DFT results

compound & method & remark & ΔE_ZPE for permeation through the sheet, starting from the adsorption site [eV] \\
\hline
single N atom on free-standing graphene with a 5-7-7-5 (Stone-Wales) defect & r2SCAN+rVV10 & bonds of the sheet break open; a trap on the path costs more to leave; only between two bound sites, not for getting free; leaving the opening costs more & -0.03 \\
single F atom on free-standing graphene with a 5-7-7-5 (Stone-Wales) defect & r2SCAN+rVV10 & bonds of the sheet break open; the atom probably desorbs more easily than it passes & 0.02 \\